a-InGaZnO4 (cooling rate 3 K/ps), O atom (of a hydroxyl; neighbours Zn at 1.99 Å (which has 5 O), Zn at 2.00 Å (4 O), In at 2.24 Å (7 O); H at 0.984 Å; 0.98 Å from the defect) at interstitial H (charge -1; as a hydroxyl; nearest metals Ga at 2.4 Å, Zn at 2.5 Å, Zn at 2.6 Å, In at 2.7 Å and In at 2.8 Å) by LAK ΔSCF on r²SCAN geometries (remark: a learned potential made the glass; metals trap two of the electrons, and in HSE06 such forms are almost never as stable as charge +1; includes a lasting rearrangement of the glass; without the cell's charged background, about 0.2 eV higher per unit of positive charge) -> core-level O 1s binding-energy shift (relative to its element's mean in the defect-free film) 1.11 eV
α-cristobalite SiO2(101) with 4.9 single silanols per nm², O atom (bonded to V; accepting an H bond from O) of intact adsorbed VOCl3, coverage 0.61 per nm² by HSE06 ΔSCF on r²SCAN+rVV10 geometries (remark: not checked against measurements) -> core-level O 1s binding-energy shift (relative to O bonded to V in gaseous VOCl3) -0.89 eV
amorphous In-Ga-Zn-O (In:Ga:Zn = 1:3:6), random atom, defect-free by r²SCAN ΔSCF (remark: not checked against measurements; a learned potential made the glass) -> core-level O 1s binding-energy shift (relative to its element's mean in the defect-free film, mean over the 3 sites where it's bonded to 1 In and 3 Zn) -0.53 eV, core-level Zn 2p binding-energy shift (relative to its element's mean in the defect-free film, mean over 8 sites) 0.06 eV, core-level Zn 2p binding-energy shift (relative to its element's mean in the defect-free film, lowest of 8 sites) -0.37 eV, core-level Zn 2p binding-energy shift (relative to its element's mean in the defect-free film, highest of 8 sites) 0.60 eV, scatter (1σ) of the core-level Zn 2p binding-energy shift (over 8 sites) 0.34 eV
SiO2 on Si(001) under 1.5% biaxial tension, O atom (bonded to 2 Si at 1.56 to 1.75 Å with an angle of 161°; 2.3 Å from the defect's centre; 4.9 Å into the amorphous SiO2 from the interface) at interstitial H (charge -1; 5.3 Å into the amorphous SiO2 from the interface) in a stack by PBEsol ΔSCF on HSE06 geometries (remark: atoms' shifts narrowly missed their lab check; one small model of the interface) -> core-level O 1s binding-energy shift (relative to the mean line inside the amorphous SiO2 without the defect) -2.50 eV, initial-state part of the O 1s shift (relative to the mean line inside the amorphous SiO2 without the defect) -2.25 eV, final-state (screening) part of the O 1s shift (relative to the mean line inside the amorphous SiO2 without the defect) -0.25 eV